DFT results

Sc2Zr13Al5 (I4/mmm)
functional: r²SCAN
magnetic moment: 0.03 μB per atom